Relaxed structures from a DFT study of N on Si's site near the interface of SiO2 on Si(001)

They can include metastable forms and reference structures, such as a clean host or a free molecule. Learned potentials proposed many of the starting structures, and made any amorphous part.

A periodic cell (H12NO172Si331, net moment 1 μB), relaxed in HSE06:
516
Lattice="12.1738 12.1738 0 -12.1738 12.1738 0 -0.3008 0.1299 29.8115" pbc="T T T"
O 0.873 8.356 -0.001
O 0.958 20.524 0.03
Si -2.826 11.337 0.14
Si 9.374 11.279 0.143
O 5.939 18.289 0.133
O -8.387 13.626 0.249
O 3.802 13.513 0.27
Si 2.456 21.14 0.422
O 5.792 6.731 0.457
Si 2.395 8.751 0.509
O -1.816 10.14 0.51
Si -9.93 13.111 0.55
Si -0.539 7.704 0.614
Si 2.261 13.021 0.58
Si -6.97 14.4 0.622
Si 4.457 17.744 0.646
O -1.706 22.356 0.576
Si -0.34 3.922 0.695
Si -4.762 6.69 0.694
Si 7.159 10.581 0.72
Si -5.099 10.756 0.661
Si 5.277 14.079 0.716
Si -0.452 19.884 0.674
Si -0.259 16.085 0.752
Si -4.722 19.009 0.784
Si -2.677 3.347 0.908
Si -2.626 15.505 0.903
O -2.255 12.554 1.025
O 9.835 12.587 0.953
Si 4.052 4.27 1.207
N 2.952 7.402 1.506
Si 4.566 6.631 1.61
Si 2.34 10.879 1.704
Si -9.808 11.013 1.695
Si 3.503 19.531 1.84
Si 1.017 2.438 1.915
Si -0.088 5.892 1.916
Si -5.012 8.705 1.918
Si -1.304 9.465 1.932
Si -6.096 12.51 1.931
Si 6.105 12.258 1.959
Si 1.123 14.587 1.961
Si -3.798 17.203 2.006
Si -0.074 18.055 1.998
Si -1.185 21.662 1.983
Si -3.784 5.042 2.053
Si 7.4 8.708 2.124
Si 4.821 15.92 2.062
Si -2.501 13.626 2.24
Si 9.613 13.615 2.209
Si 1.865 6.836 2.887
Si 2.871 3.291 3.083
Si -7.972 11.652 3.128
Si -6.86 8.061 3.237
Si 0.494 10.459 3.157
Si 4.179 11.512 3.155
Si 0.588 22.631 3.197
Si -3.164 9.126 3.331
Si 2.93 15.306 3.314
Si 1.763 18.826 3.279
Si -0.64 1.796 3.438
Si -1.91 5.588 3.372
Si 5.584 7.887 3.368
Si -4.354 12.905 3.442
Si -5.471 16.478 3.442
Si 6.633 16.493 3.414
Si -1.94 17.756 3.387
Si 7.796 12.879 3.453
Si -0.585 13.999 3.47
Si -2.974 21.36 3.467
Si 1.174 8.577 4.434
Si -8.613 13.545 4.432
Si 2.443 5.097 4.485
Si -6.183 6.222 4.635
Si 4.779 9.734 4.6
Si -7.408 9.874 4.612
Si 3.563 13.378 4.557
Si 1.16 20.745 4.564
Si -1.276 3.719 4.672
Si -2.516 7.372 4.74
Si -3.733 10.992 4.666
Si 8.482 11.027 4.735
Si -0.047 12.144 4.722
Si -1.29 15.894 4.7
Si 2.379 17.092 4.721
Si -0.03 24.329 4.724
Si -4.941 14.677 4.801
Si 7.219 14.693 4.788
Si -6.028 18.304 4.779
Si -2.457 19.53 4.81
Si 0.604 4.425 5.91
Si -0.608 7.99 5.946
Si 2.939 9.157 5.936
Si -10.351 12.889 5.945
Si 4.216 5.557 5.986
Si -4.363 6.761 6.046
Si -9.213 9.207 5.97
Si -5.573 10.403 6.007
Si 6.609 10.357 6.002
Si -1.907 11.582 6.037
Si 1.791 12.798 6.013
Si 5.347 14.02 6.012
Si -6.851 14.056 5.976
Si 4.211 17.73 6.035
Si -3.084 3.112 6.069
Si 10.302 11.611 6.087
Si -3.081 15.278 6.095
Si 0.537 16.503 6.051
Si -0.595 20.163 6.055
Si -4.255 18.904 6.163
Si 1.184 2.558 7.284
Si -0.047 6.17 7.336
Si 3.578 7.365 7.348
Si -9.797 11.047 7.332
Si -6.195 12.24 7.348
Si -7.396 15.886 7.349
Si -3.735 4.931 7.402
Si -4.953 8.587 7.393
Si 7.233 8.576 7.429
Si -1.26 9.767 7.372
Si 2.375 10.971 7.354
Si 6.001 12.199 7.361
Si -2.491 13.42 7.396
Si 9.696 13.457 7.407
Si 1.154 14.643 7.362
Si 4.788 15.868 7.369
Si -0.033 18.324 7.414
Si 3.59 19.563 7.37
Si -1.272 21.958 7.427
Si -3.678 17.07 7.481
Si -0.632 1.932 8.699
Si 2.972 3.11 8.716
Si -1.875 5.548 8.711
Si 1.765 6.744 8.72
Si -3.101 9.16 8.736
Si 0.549 10.405 8.733
Si -7.992 11.607 8.728
Si 4.185 11.584 8.729
Si -4.352 12.839 8.712
Si 7.84 12.828 8.718
Si -0.664 14.044 8.741
Si 2.969 15.269 8.731
Si -5.569 16.467 8.745
Si 6.613 16.461 8.745
Si 0.563 22.62 8.732
Si 5.396 7.949 8.753
Si -6.762 7.958 8.758
Si -1.845 17.702 8.791
Si 1.789 18.927 8.754
Si -3.105 21.342 8.783
Si -0.051 0.109 10.08
Si -1.255 3.729 10.087
Si 2.383 4.922 10.092
Si -2.515 7.322 10.105
Si 1.137 8.562 10.071
Si -7.376 9.791 10.093
Si 4.795 9.778 10.1
Si -3.724 11.014 10.064
Si 8.452 11.023 10.097
Si -0.059 12.233 10.1
Si -8.604 13.449 10.073
Si 3.573 13.429 10.076
Si 7.242 14.645 10.099
Si -4.939 14.652 10.101
Si -1.244 15.866 10.128
Si 2.394 17.088 10.109
Si -6.178 18.283 10.123
Si 6.003 18.281 10.119
Si -2.516 19.496 10.14
Si 1.146 20.763 10.072
Si -3.094 3.118 11.442
Si -0.681 7.94 11.437
Si 2.959 9.147 11.428
Si -9.206 9.159 11.427
Si -5.545 10.411 11.434
Si 6.62 10.409 11.447
Si -1.906 11.637 11.433
Si 10.284 11.664 11.431
Si -6.775 14.037 11.436
Si 5.402 14.027 11.434
Si -0.67 20.129 11.443
Si 0.584 4.298 11.46
Si 4.177 5.509 11.507
Si -4.336 6.687 11.484
Si 1.759 12.841 11.468
Si -10.414 12.86 11.466
Si -3.105 15.288 11.458
Si 0.597 16.457 11.479
Si 4.19 17.678 11.512
Si -4.347 18.863 11.499
Si -1.333 9.777 12.747
Si -9.828 10.981 12.749
Si -1.323 21.97 12.744
Si -0.023 6.118 12.796
Si 3.539 7.356 12.842
Si -4.969 8.559 12.758
Si 7.196 8.561 12.773
Si 2.341 10.967 12.756
Si -6.163 12.234 12.808
Si 6.003 12.23 12.819
Si -2.488 13.475 12.806
Si 9.69 13.491 12.81
Si -7.364 15.826 12.842
Si 4.816 15.816 12.84
Si -0.021 18.294 12.793
Si 3.544 19.534 12.834
Si 1.196 2.502 12.879
Si -3.716 4.871 12.9
Si 1.206 14.657 12.889
Si -3.723 17.047 12.911
Si -6.783 7.987 14.136
Si -3.174 9.207 14.099
Si 9.003 9.218 14.092
Si 0.509 10.321 14.075
Si -8.017 11.563 14.11
Si 4.147 11.556 14.122
Si 0.517 22.509 14.072
Si -0.666 1.916 14.199
Si -1.808 5.519 14.169
Si 1.745 6.702 14.24
Si 5.381 7.985 14.152
Si -4.336 12.926 14.153
Si 7.835 12.929 14.152
Si -0.669 14.073 14.194
Si -1.809 17.698 14.169
Si 1.751 18.876 14.23
Si -9.118 15.196 14.284
Si 3.066 15.184 14.287
Si -5.594 16.407 14.275
Si 6.59 16.397 14.266
Si -2.447 7.409 15.416
Si -3.795 11.067 15.427
Si 8.378 11.072 15.426
Si -0.093 12.145 15.403
Si -2.454 19.593 15.41
Si -0.087 24.334 15.4
Si -6.187 6.17 15.462
Si -7.385 9.789 15.519
Si 4.775 9.783 15.536
Si -6.2 18.345 15.486
Si 1.065 20.722 15.536
Si -1.245 3.723 15.626
Si 2.498 4.898 15.603
Si 1.061 8.544 15.554
Si -8.57 13.276 15.614
Si 3.599 13.268 15.63
Si -1.242 15.887 15.611
Si 2.51 17.071 15.588
Si -5.023 14.569 15.74
Si 7.146 14.563 15.747
Si -4.225 6.599 16.628
Si -4.229 18.781 16.637
Si -1.879 11.422 16.712
Si 10.297 11.437 16.703
Si -9.321 9.344 16.793
Si 2.842 9.338 16.824
Si -5.726 10.924 16.765
Si 6.444 10.918 16.763
Si -10.383 12.265 16.789
Si 1.779 12.26 16.798
Si -3.285 3.562 16.87
Si 0.682 4.313 16.938
Si -0.913 8.445 16.883
Si -3.277 15.74 16.864
Si 0.689 16.483 16.91
Si -0.912 20.635 16.859
Si 4.305 5.564 17.014
Si -6.634 13.217 16.999
Si 5.536 13.202 17.015
Si 4.322 17.746 16.989
O -3.875 5.074 17.101
O -3.862 17.254 17.093
O -1.424 9.943 17.243
O -1.415 22.132 17.229
O -9.828 10.811 17.29
O 2.335 10.809 17.317
O 0.382 17.927 17.59
O 0.407 5.741 17.663
H -7.375 16.5 17.686
H 4.813 16.515 17.677
O -4.324 7.629 17.888
H -2.12 12.305 17.882
H 10.055 12.317 17.877
O -4.331 19.798 17.909
O 3.103 20.585 18.131
O 1.05 3.302 18.165
O 3.079 8.396 18.161
O -5.296 10.146 18.159
O 6.862 10.136 18.157
O -10.894 12.903 18.195
O 1.25 12.918 18.189
O 1.063 15.5 18.158
O -2.956 3.112 18.41
O -0.821 7.82 18.389
O -2.946 15.295 18.405
O -0.824 20.007 18.363
Si 4.164 19.458 18.64
Si 4.137 7.267 18.68
Si -5.136 8.67 18.808
Si 7.01 8.663 18.814
Si -0.469 18.513 18.826
Si -0.477 6.329 18.877
Si 1.579 2.058 19.042
O -1.826 5.467 19.017
O 5.531 8.04 18.971
O -6.619 8.053 18.972
Si 1.575 14.245 19.032
O -1.813 17.651 19.003
Si -7.574 13.497 19.215
Si 4.586 13.464 19.24
O 3.184 14.319 19.241
O -8.986 14.339 19.251
Si -2.524 4.135 19.598
Si -2.517 16.326 19.588
O -7.86 12.001 19.812
O 4.294 11.979 19.862
O 0.427 18.502 20.148
O 3.72 18.857 20.107
O 0.371 6.313 20.234
O 3.714 6.684 20.168
O -4.319 8.81 20.193
O 7.784 8.817 20.218
O 5.586 14.249 20.243
O -6.557 14.272 20.212
O 0.756 1.94 20.431
O 0.765 14.15 20.43
O -3.789 16.801 20.434
O -1.429 3.381 20.475
O -3.792 4.593 20.455
O -1.434 15.577 20.484
H -10.061 11.017 20.612
H 2.128 10.947 20.677
O -6.132 17.843 20.817
O 6.066 17.877 20.803
H 2.397 7.929 21.085
O 8.661 11.13 21.142
Si 3.458 11.347 21.129
Si -8.724 11.387 21.066
O -1.593 13.029 21.114
O -4.186 13.596 21.096
O 7.962 13.621 21.121
H 2.419 20.123 21.064
Si -0.662 2.166 21.174
O -3.454 11.114 21.157
O 10.551 13.025 21.152
Si -0.657 14.359 21.168
Si 4.694 6.311 21.434
Si 4.685 18.489 21.379
Si -4.926 4.889 21.54
Si -4.061 9.667 21.542
Si -5.628 14.166 21.531
Si -4.916 17.064 21.534
Si 8.089 9.676 21.552
Si 6.512 14.167 21.563
Si 0.544 19.121 21.629
Si 0.519 6.968 21.701
O 1.7 8.062 21.733
O -7.988 10.089 21.688
Si -3.057 12.587 21.659
Si 9.074 12.589 21.672
O 1.726 20.211 21.723
O 4.224 10.071 21.764
O -0.845 19.835 22.007
O -0.867 7.689 22.079
O -5.434 15.653 22.131
O 6.685 15.667 22.136
O -7.171 7.665 22.198
O 5.058 7.654 22.236
O -8.823 12.534 22.209
O -5.48 9.764 22.293
O 3.341 12.48 22.281
O 3.997 17.342 22.286
O 4.034 5.22 22.424
O 6.721 9.757 22.399
O -2.973 21.188 22.489
O -3.009 9.012 22.559
Si -6.97 9.223 22.58
O 0.773 17.863 22.617
O -0.411 2.636 22.701
O 0.778 5.757 22.738
Si 5.231 9.2 22.663
O -6.317 13.225 22.664
O 5.841 13.226 22.71
O -0.428 14.809 22.703
O -4.422 5.796 22.781
O -4.422 17.981 22.773
O -2.239 4.529 23.204
Si -7.841 13.293 23.236
O -8.25 14.848 23.241
O -2.27 16.685 23.248
Si -1.779 20.388 23.184
Si -1.809 8.216 23.261
O -3.099 12.694 23.272
O 8.997 12.661 23.286
Si 4.32 13.252 23.301
O 3.874 14.799 23.266
Si 3.862 16.37 23.577
Si 3.86 4.211 23.683
Si -1.194 3.476 23.841
Si -3.243 5.608 23.87
Si -1.185 15.657 23.855
Si -3.247 17.812 23.871
O -2.422 19.179 24.047
O -2.455 6.99 24.102
Si 1.067 17.481 24.148
Si 1.051 5.287 24.25
O -7.219 9.399 24.177
O -0.895 21.281 24.208
O 2.411 4.452 24.325
O -0.915 9.081 24.302
O 4.949 9.305 24.262
O 2.44 16.673 24.26
O 11.271 12.35 24.447
O -0.855 12.347 24.511
Si -2.293 13.069 24.61
Si 9.834 13.065 24.596
O -2.082 2.475 24.735
O -0.134 4.295 24.736
O -7.958 12.58 24.691
O -0.1 16.499 24.701
O 5.025 16.687 24.66
O 4.227 12.532 24.764
O -2.027 14.65 24.785
O -7.241 16.64 24.874
O -10.512 11.932 24.953
O 1.143 18.829 25.013
O 1.702 11.876 25.062
O 4.769 19.214 25.15
O 1.156 6.562 25.213
O -3.799 5.082 25.284
O -3.827 17.387 25.306
O 4.688 6.971 25.36
Si -6.772 8.495 25.448
Si 5.375 8.423 25.559
O -5.148 8.511 25.594
Si -11.989 12.076 25.595
O 7.004 8.419 25.68
Si 0.219 12.075 25.675
Si -9.129 12.232 25.753
Si -1.032 21.482 25.816
Si -1.01 9.294 25.914
Si 3.082 12.174 25.866
O -3.113 12.591 25.89
O 9.072 12.601 25.917
Si 4.914 17.773 25.853
Si 4.854 5.537 26.09
O -2.628 21.523 26.055
O -2.604 9.347 26.17
O -0.286 22.85 26.286
O -0.276 10.679 26.367
Si 1.094 19.505 26.475
O 2.224 20.658 26.544
O 0.254 1.21 26.579
Si 8.041 9.245 26.62
Si -4.142 9.254 26.632
O 0.322 13.42 26.614
O -0.346 20.243 26.62
Si -4.461 5.049 26.748
Si 1.11 7.28 26.653
O -0.32 8.059 26.725
O 2.24 8.438 26.679
O -8.912 10.973 26.732
O -9.324 13.525 26.712
O 6.249 17.896 26.738
O 7.446 10.743 26.779
O -4.716 10.755 26.827
O 2.912 13.495 26.796
Si -4.427 17.278 26.792
O 3.655 17.371 26.761
O -7.39 8.967 26.872
O 3.253 10.932 26.901
O -5.93 17.851 26.894
O 4.804 8.96 26.978
O 3.686 5.134 27.129
Si -3.901 12.102 27.187
Si 8.276 12.068 27.193
O -4.603 15.724 27.165
O 7.407 15.701 27.179
Si -8.883 9.454 27.267
Si 3.308 9.393 27.419
Si -10.684 14.018 27.449
Si 1.558 14.043 27.503
O 1.611 3.462 27.577
O 1.755 15.666 27.648
O 1.354 18.318 27.566
O -4.908 13.227 27.738
O -3.507 5.861 27.78
O 1.387 6.13 27.793
O 7.289 13.189 27.784
Si 2.462 17.138 27.814
O -3.481 18.096 27.829
Si 2.377 4.834 28.047
O -4.126 8.451 28.027
O -4.01 20.7 28.057
O 9.306 11.661 28.369
O -2.865 11.773 28.38
Si -4.878 14.708 28.379
Si 7.25 14.677 28.409
Si -3.518 7.154 28.79
Si -3.477 19.386 28.841
O -9.163 9.377 28.86
O -10.911 13.303 28.884
O 1.263 13.339 28.931
O 3.059 9.18 29.019
H -0.285 4.243 29.081
O -6.307 14.857 29.139
H -6.158 10.646 29.218
O 5.849 14.735 29.233
H -0.162 16.463 29.157
O -1.996 7.467 29.302
H 6.07 10.363 29.321
O 3.143 17.343 29.272
O -3.654 14.969 29.392
O 8.493 15.032 29.366
O -1.955 19.643 29.399
O 2.809 4.655 29.612
